When Lu2Si2O7 [C2/m] (at 8 GPa) is calculated with PBEsol, the wavenumber of the lowest-lying optical phonon at the Brillouin zone centre (negative if imaginary) is 86.82 1/cm, the ε∞ (isotropic average) is 3.364 and the long-wavelength index of refraction (isotropic average) is 1.834. Experimentally, Lu2Si2O7 (C2/m) has a refractive index of 1.74 (Ce-doped).